Simulation summary

When a missing O atom in monoclinic hafnium(IV) oxide (P21/c, monoclinic) (charge +1, spin 1/2, on the O site with 3 Hf at a mean 2.08 Å, about C1 symmetry, nucleus: Hf with 6 O at 2.03 to 2.22 Å, 3.44 Å from the atom with the most spin) is calculated with DD-PBE0 on HSE06 geometries (remark: hardly checked against measurements for such a metal; the orbital term is left out, and may be large; the isotropic part lacks core polarization), the A_iso(¹⁷⁷Hf) is 61.0 MHz and the b(¹⁷⁷Hf) in A∥ = a + 2b is 9.03 MHz.
We ran DD-PBE0 on HSE06 geometries on a Ti-on-Hf substitution in HfZrO4 (hafnium zirconate) (Pc, monoclinic) (polar orthorhombic phase, Hf and Zr in alternate (001) planes, charge +1, spin 1/2, about C1 symmetry, nucleus: Hf with 7 O at 2.02 to 2.52 Å, 4.66 Å from the atom with the most spin) (remark: hardly checked against measurements for such a metal; a lower, rearranged state exists; the isotropic part lacks core polarization) and found that its A_iso(¹⁷⁷Hf) is -2.55 MHz and its b(¹⁷⁷Hf) in A∥ = a + 2b is 1.06 MHz.
When a vacancy of Si in HfSiO4 (I41/amd) (charge -3, spin 1/2, about Cs symmetry, nucleus: Hf with 8 O at 1.91 to 2.35 Å, 4.5 Å from the atom with the most spin) is calculated with PBEsol on HSE06 geometries (remark: this charge is never the stable one; the isotropic part lacks core polarization), the A_iso(¹⁷⁷Hf) is 9.12 MHz and the b(¹⁷⁷Hf) in A∥ = a + 2b is 1.11 MHz.